Simulation summary

crystal, symmetry, method, result
Cu7Ag, Fm-3m, r2SCAN, modulus of elasticity in shear 44.8 GPa; Young modulus 122 GPa; lateral contraction ratio ν 0.37; density ρ 9.38 g/cm3; bulk modulus −V(∂P/∂V) 152 GPa; universal elastic anisotropy index 2.7
praseodymium tin iodide (Pr2SnI2), P-3m1, r2SCAN+rVV10, E_form -1.4 eV per atom
Sc4Pt3Ag intermetallic, R-3m, r2SCAN, bare Drude plasma energy 4.83 eV; smallest principal Drude plasma energy ħω_p 4.66 eV; lowest plasmon energy 12.31 eV; Q_LSP (−ε′/ε″) at 633 nm 0.77; solar absorptance of an opaque sample 37 %; visible transmittance T_vis at a film thickness of 10 nm 56 %
rubidium thallium uranium telluride (Rb3TlU2Te6), C2/m, r2SCAN+rVV10, E_hull 12 meV atom⁻¹; cohesive energy Ec 3.73 eV per atom; density ρ 5.99 g/cm3; formation energy per atom including spin-orbit coupling -1.061 eV per atom
Y2Pd6P3, P-62m, r2SCAN, average Bader charge of Y 1.84 e; average Bader charge of Pd -0.37 e; average Bader charge of P -0.48 e
Bi2BaB4O10, P2_1/c, r2SCAN, energy separation between the two highest valence bands 0.00 eV
CuHgSeCl, Pbam, r2SCAN with spin–orbit coupling, valence-band spin splitting 0.00 meV; valence-band spin-splitting strength αv 0.00 eV Å; spin-orbit-induced spin splitting in the conduction band 0.00 meV; CB spin-splitting coefficient α 0.00 eV Å
niobium oxide (Nb2O3), C2/c, r2SCAN, real part of the dielectric function at 633 nm 13; imaginary part of the dielectric constant at a wavelength of 633 nm 6.9